DFT results

Q: What does LDA (VWN) give for Sc4Sb2PSe [P4/mmm]?
A: The density of states within about 0.2 eV of the Fermi energy is 0.295 states/eV per atom.

Task: estimate the PET-OMAD-S (machine-learned potential) result for MgHfCu4 intermetallic [F-43m].
Answer: Voigt–Reuss–Hill shear modulus 60.54 GPa, isotropic Young's modulus in the Voigt–Reuss–Hill (VRH) scheme 155.6 GPa, elastic constant C11 181.2 GPa, elastic constant C12 90.37 GPa, elastic constant C44 73.40 GPa and Poisson's ratio (Voigt–Reuss–Hill average) 0.285

Q: What does SevenNet-0+D3(BJ) (machine-learned potential) give for BiSeCl [P21/m] (remark: doubtful: it relaxed to a cell whose proportions differ from the given one's by over 8%)?
A: The formation energy is -0.77 eV per atom.

Task: estimate the r²SCAN result for Sr4Al5La [P4/mmm].
Answer: ρ_calc 3.430 g/cm³, average nearest-neighbor distance ⟨d_NN⟩ 3.377 angstrom, lattice constant a 3.941 angstrom, c-axis length 19.46 angstrom and average Al-site bond length (first coordination sphere) 3.514 angstrom